DFT results

crystal & symmetry & case & experimental value & method & remark & result \\
\hline
CrPd14Te & P4/mmm & - & - & rMS-RPBEl & - & density of states within about 0.4 eV of the Fermi level 1.228 states/eV per atom; spin polarisation near the Fermi level 17.46 %; largest spin moment on one atom 3.319 μB \\
Te4BiAs3Cl4 & Cm & - & - & HSE06+D3 & - & mean distance from As to its 6 nearest neighbours 2.797 Å; mean distance from Bi to its 6 nearest neighbours 2.920 Å \\
trigonal CsScMnBr6 & P312 & - & - & DFT-HSE06 & - & lattice constant a 6.974 Å; lattice constant c 8.215 Å \\
tetragonal K4InBr5 & I4/m & (001) surface plane, film 13.1 angstroms in thickness & - & PBEsol+D3 & doubtful: it includes the strain energy of another functional's geometry & surface energy 0.21 J/m2 \\
SnGe3 & P-1 & P substituting for Sn (next to 2 Ge and 2 Sn), 1 in 8 & - & DFT-HSE06 & - & density of states within about 0.4 eV of the Fermi level 0.141 states/eV per atom \\
orthorhombic FeSeO4 & Pmn21 & (100) surface plane, film 11.9 angstroms in thickness & - & BEEF-vdW & not the ground state & work function 5.91 eV \\
monoclinic Ba4TeI4 & C2/m & (001) surface plane, film 10.3 angstroms in thickness & - & DFT-PBEsol & - & work function 2.62 eV \\
orthorhombic ordered Mg0.8Hg0.2Se0.2Te0.8 & Imm2 & - & - & MS1 & - & hole mass (harmonic mean over directions) 0.449 m_e \\
hexagonal CaCu2Ge & P63/mmc & (10-10) surface plane, film 10.7 angstroms in thickness & - & DFT-r2SCAN & doubtful & density of states within about 0.2 eV of the Fermi level 0.451 states/eV per atom \\
Ta3TiV6Cu2 & R3m & - & - & DFT-HSE06 & - & energy of formation 0.02 eV/atom \\
orthorhombic La5AuSn2 & Pbam & - & - & DFT-PBEsol & - & volume 31.4 Å³/atom \\
BaHfP2 & R-3m & (11-20) surface, 7.8 Å film & - & PET-OMat-S (machine-learned potential) & - & surface energy 0.68 J/m2 \\
tetragonal Si11C & P-4m2 & neutral carbon vacancy (VC), 48-atom simulation cell, Si-rich chemical potentials & - & rev-vdW-DF2 & doubtful: it includes the strain energy of another functional's geometry & defect formation energy 2.03 eV \\
monoclinic LiPoO2Br & P21/m & - & - & BEEF-vdW & doubtful: it includes the strain energy of another functional's geometry & energy of formation -1.38 eV/atom \\
Ga5AlN3P3 & Cm & neutral Ga vacancy (next to 4 P), 36-atom cell, from the pure elements & - & r2SCAN+D3(BJ)-ATM & - & defect formation energy 2.77 eV \\
hexagonal ScAg3Al2 & P63/mmc & tantalum dopant on a scandium site (TaSc), 1 in every 6 substituted & - & DFT-HSE06 & - & density of states within about 0.4 eV of the Fermi level 0.351 states/eV per atom \\
rhombohedral Cd3Zn4Se7 & R3 & neutral zinc vacancy (VZn) (site 2 of 2), calculated in a cell of 42 atoms & - & DFT-r2SCAN & - & mean outward shift of the defect site's first shell of neighbours -0.099 Å; largest shift of a host atom 0.161 Å \\
tetragonal CsNaHgTe2 & I-4m2 & (100) surface plane, film 11.9 angstroms in thickness & - & DFT (LDA) & - & electron affinity 3.87 eV \\
orthorhombic VFe2Sn2Pb & Cmmm & - & - & PBEsol+DMFT & - & largest lasting moment of a d shell in the paramagnet 1.907 μB; largest instantaneous moment of a d shell 2.364 μB \\
tetragonal Na2TlPO4 & I-42m & (100) surface plane, film 5.6 angstroms in thickness & - & DFT-HSE06 & - & calculated smallest direct gap 4.431 eV \\
PdGeS3 & Cmc21 & sheet, 2 layers & - & PBEsol+DMFT & - & largest lasting moment of a d shell in the paramagnet 0.024 μB; largest instantaneous moment of a d shell 0.838 μB \\
tetragonal CoCu3Al4 & P4/mmm & - & - & DFT-PBEsol & without LO-TO splitting & top optical phonon 370 cm-1 \\
hexagonal YV6Sn6 & P6/mmm & bismuth dopant on a tin site (Bi_Sn) (6-fold site), 1 in every 18 substituted & - & DFT-PBEsol & - & substitution energy 0.77 eV \\
triclinic HfZr2Se2Te4 & P1 & antimony dopant on a tellurium site (SbTe) (site 1 of 4), 1 in every 16 substituted & - & rVV10 & - & density of states within about 0.4 eV of the Fermi level 0.282 states/eV per atom \\
trigonal Ti3InS6 & P-3m1 & neutral native sulfur interstitial (S_i), 30-atom host supercell, chemical potentials taken from the elemental phases & - & r2SCAN+rVV10 & doubtful: the cells may differ in a second way, such as a distortion that only some of them made, so their differences needn't come from the stated change & defect formation energy -0.79 eV \\
Rb2VF2Cl4 & C2/m & (110) surface, 11.2 Å film & - & HSEsol & - & largest spin moment on one atom 0.810 μB \\
orthorhombic Mg2Au3Ag3 & Immm & - & - & PET-OMat-S (machine-learned potential) & without LO-TO splitting & top optical phonon 236 cm-1 \\
tetragonal FrCdP & P4/nmm & (100) surface plane, film 15.7 angstroms in thickness & - & HSEsol+SOC & - & calculated band gap 0.65 eV \\
monoclinic Y4InS2 & P21/m & - & - & DFT-HSE06 & - & density of states within about 0.4 eV of the Fermi level 0.499 states/eV per atom \\
GeSi2N4 & P21/m & Sb substituting for Si (site 1 of 2), 1 in 8 & - & DFT-r2SCAN & - & lattice constant a 7.788 Å; lattice constant b 3.031 Å; lattice constant c 7.737 Å; mean distance from the doped site to its 4 nearest neighbours 2.034 Å; change in volume per atom 3.911 % \\
hexagonal LaRhGe & P63/mmc & - & - & DFT-r2SCAN & - & energy of formation -0.94 eV/atom \\
chalcopyrite CdSnP2 & - & tellurium dopant on a phosphorus site (TeP), 1 in every 16 substituted & undoped CdSnP2 (chalcopyrite, I-42d): band gap 1.15 eV & DFT-HSE06 & - & calculated widest gap near the Fermi level 0.967 eV; calculated gap between filled and empty levels 0.000 eV \\